Within HSE06, an O dangling bond with one Ge backbond close to the interface of GeO$_2$ on Ge(110) (d$_{int}$ = 1.6 Å (in a-GeO$_2$, from interface #1)) (remark: one site in one model; the defect moves or rebonds away from this site; a nearby site is lower; a lower state of another sort isn't counted; its rebonding leaves an atom further out short of a bond; this method missed its lab check; includes rebonding) is found to have a defect level for the vertical transition from charge 0 to -1, measured from the germanium valence band edge of 0.34 eV, a defect level for the vertical transition from charge -1 to 0, measured from the germanium valence band edge of -0.26 eV and a ΔQ = (Σ m$_i$ ΔR_i²)^½ between charge states 0 and -1 of 16.1 amu^½ Å. interstitial H near the interface of pseudomorphic Ge on Si(001) (0.0 Å into the Si from interface 1, bonded to 1 Ge + 1 Si at charge +1, bonded to 1 Si at charge -1) was studied in HSE06 (remark: one site in one model; a metastable level; this method missed its lab check), where its defect level for the vertical transition from charge +1 to 0, measured from the germanium valence band edge equals 0.16 eV, its E$_{relax}$ after vertical transition (+1 → 0) equals 0.03 eV, its defect level for the vertical transition from charge 0 to +1, measured from the germanium valence band edge equals 0.09 eV, its E$_{relax}$ after vertical transition (0 → +1) equals 0.04 eV and its ΔQ = (Σ m$_i$ ΔR_i²)^½ between charge states +1 and 0 equals 0.9 amu^½ Å. a vacant Ge site near the boundary between SiO$_2$ and a Ge(001) substrate (depth 2.0 Å in Ge (interface 1), site coordinated by 4 Ge) was studied in HSE06 (remark: one site in one model; one charge is only metastable; not converged with the cell's size; this method missed its lab check), where its defect level for the vertical transition from charge -4 to -3, measured from the germanium valence band edge equals 1.14 eV, its E$_{relax}$ after vertical transition (-4 → -3) equals 0.02 eV and its ΔQ = (Σ m$_i$ ΔR_i²)^½ between charge states -3 and -4 equals 3.2 amu^½ Å.